Calculated properties

crystal  symmetry  case  expt.  method  remark  result
ZrAl<sub>3</sub>  I4/mmm, no. 139  (112) face, outer planes as cut: Al2/AlZr/Al2/AlZr at depths of 0.0/0.7/1.3/2.0 Å, axes: 4.0 × 4.0 × 17.3 Å  ZrAl3 (phase not stated): work function 3.31 eV (1400 K, approximate)  RPBE//rev-vdW-DF2  not checked against measurements  work function φ 4.11 eV
amorphous InZnO_x (In/Zn = 2/1)  -  In atom (bonded to 6 O; 2.73 Å from the defect) at interstitial H (charge +1; as a hydroxyl; nearest metals Zn at 2.4 Å, Zn at 2.5 Å, In at 2.6 Å, In at 2.7 Å and In at 2.9 Å)  -  r²SCAN  not checked against measurements; a learned potential made the glass; without the cell's charged background, about 0.2 eV higher per unit of positive charge; with the core hole its sign may differ  In 1s binding energy shift without final-state effects, relative to the In average in the defect-free film 0.07 eV; initial-state indium 1s core-electron binding energy minus that of the same atom without the defect 0.37 eV
reaction 3 IrCp(CO)2(g) + 5 SiH3CH3(g) → Ir3Si5(s) + 3 CpH(g) + 5/2 C2H4(g) + 6 CO(g) + 17/2 H2(g)  -  -  -  optB88-vdW//rev-vdW-DF2  this method missed its lab check, putting depositions too far uphill  electronic energy of reaction 2.75 eV; reaction Gibbs energy at 200 °C with all gaseous species at partial pressures of 1 bar -5.00 eV; reaction Gibbs energy at 300 °C with all gaseous species at partial pressures of 1 bar -6.43 eV; reaction Gibbs energy at 400 °C with all gaseous species at partial pressures of 1 bar -7.85 eV
electron-induced heterolytic cleavage ReH<sub>4</sub> → ReH<sub>3</sub>⁺ + H⁻ in the gas phase  -  -  -  r2SCAN-D4//ωB97X-D3(BJ)  not checked against measurements  thermochemical reaction threshold ΔE(0 K) 9.85 eV
*SiHCl<sub>3</sub> → *SiCl<sub>3</sub> + *H on NiSi<sub>2</sub>(111) (Si-terminated)  -  -  -  harmonic transition-state theory on RPBE//rev-vdW-DF2  the reactant is unbound in this method, so this means little  log10 of the forward rate constant in s⁻¹ at 200 °C 5.8; log10 of the forward rate constant in s⁻¹ at 300 °C 6.9; log10 of the forward rate constant in s⁻¹ at 400 °C 7.7
antipolar orthorhombic (Pbca) Hf0.5Zr0.5O2 with Yb on 6.25% of the cation sites and compensating vacancies on 1.56% of the O sites  -  stress-free, one quasi-random Hf15Zr15Yb2O63 cell  -  r2SCAN+rVV10  -  mean q<sub>B</sub>(Yb) 2.20 e; mean q<sub>B</sub>(Hf) 2.73 e; mean q<sub>B</sub>(Zr) 2.69 e; mean q<sub>B</sub>(O) -1.36 e
Pt_4/ZrN(100) (clean surface)  -  lowest heaped or upright form  -  r2SCAN+rVV10  -  minimum intra-cluster Pt-Pt bond length 2.51 Å; min. distance to a surface nitrogen atom 2.01 Å; total Bader charge of the cluster -2.08 e; Hirshfeld-partitioned net spin moment on the supported cluster 0.3 Bohr magnetons; metal–support adhesion energy of the whole cluster, with the free cluster held in its adsorbed shape (positive if bound) 12.25 eV
aqueous cleavage of the Si-N bond of SiF2-NH in the ring SiF2NH(SiH2NH)2 (a cluster model of silicon nitride) by HF with H3O⁺  -  3 further explicit waters, etchant at 1 mol/L, its parts already together, associative path  -  ωB97M-V/SMD//B3LYP-D4  this method missed its lab check; the change with temperature is unreliable; rough, as its top isn't a saddle; ωB97M-V's Si-N barriers are far below those from measured etch rates  Gibbs free energy barrier at 80 °C (largest rise from the reactants or any preceding minimum) 39.4 kJ/mol; log10 of the pseudo-first-order Eyring rate constant per bond in s⁻¹ at 80 °C and 1 mol/L preassociated etchant 7.0